Computed values

MACE-MPA-0+D3(BJ) (machine-learned potential) run on InSeH (space group No. 1) (remark: doubtful) finished: atomic volume = 25.2 Å³/atom